According to MACE-MPA-0 (machine-learned potential), Te_P (next to 4 Ga) in ordered In₀.₂₅Ga₀.₇₅P (Amm2) (substitution level 1/16) has a substitution energy E_sub of -0.09 eV.
At the HLE16 level, PdTl2F6 (P-3m1) shows a direction-averaged optical dielectric constant of 3.035 and a direction-averaged n(0) of 1.742.